DFT results

triclinic Ge2Si (P1), substitutional P impurity at the Ge site (site 2 of 8), 1 out of 16 | LDA (remark: doubtful: it includes the strain energy of another functional's geometry) | substitution energy E_sub 0.2 eV
orthorhombic sodium nickelate (NaNiO2) (Pmmn), (010) surface plane, 4.5 Å slab | HSE06 (remark: doubtful: it includes the strain energy of another functional's geometry) | surface energy σ 0.3 J/m^2
V2O5 (C2/m), sheet, 2 layers | r2SCAN+D3(BJ) | conduction band minimum below the vacuum level 6.8 eV [expt.: V2O5 (Pmmn): electron affinity 6.46 eV]
HgTe (P3221), V substituting for Hg, 1 in 12 | TASK | calculated widest gap in the density of states around E_F 0.893 eV | calculated E_gap (HOMO-LUMO) 0.893 eV [expt.: undoped HgTe (phase not stated): band gap 0.0 eV (zero-gap material)]
(110) tetragonal AlAuNb surface (I4mm), 8.4 Å slab | PBEsol | work function φ 4.3 eV
(010) monoclinic CuSbSe3Sn surface (P2_1/m), 6.0 Å slab | HSE06 | calculated smallest direct gap 1.433 eV
(110) orthorhombic GaMg2MnN4 surface (Pmn2_1), 8.5 Å slab | SCAN (remark: doubtful: it includes the strain energy of another functional's geometry) | surface energy σ 1.4 J/m^2
(100) tetragonal Au2EuGe2 surface (I4/mmm), 6.6 Å slab | PET-OMat-S (machine-learned potential) | surface energy σ 0.7 J/m^2
tetragonal lutetium pyrosilicate (Lu2Si2O7) (P4_12_12), neutral Si vacancy defect, 44-site supercell | PBEsol+SOC | net magnetic moment of the simulation cell (spin only) 1.998 μB | largest single-site spin moment (m_max) 0.712 μB | maximum absolute local orbital moment 0.007 μB
(100) orthorhombic ordered Cd0.5Zn0.5Se surface (Pmn2_1), 6.2 Å slab | rev-vdW-DF2 | E_vac − E_VBM 6.0 eV
Ag3CuAl2, (110) film, about 9 Å thick (on the ordered crystal's own axes), with Ir for the outermost Ag | HSE06 (remark: doubtful) | DOS near E_F (about ±0.2 eV) 0.406 states/eV per atom
TiCuAu8 (C2/m) | r2SCAN | DOS near E_F (about ±0.4 eV) 0.423 states/eV per atom | alloy formation enthalpy from the C2/m parent compounds TiAu9 and TiCu9 -24.26 meV per atom
(11-20) rhombohedral F6FrNb surface (R-3), 12.2 Å slab | HSEsol | E_vac − E_VBM 11.1 eV
AlGa2PAs2 (C2/m) | GFN1-xTB (tight binding) | average volume per atom 18 Å³ per atom
orthorhombic BiCoLa4Sb (Amm2) | PBEsol+DMFT | calculated VBM–CBM gap 0.0 eV
cubic uranium dodecaboride (UB12) (Fm-3m), (001) surface plane, 11.1 Å slab | HISS | calculated VBM–CBM gap 0.0 eV [expt.: bulk UB12 (cubic UB12 type, Fm-3m): band gap 0 eV (a metal, no gap)]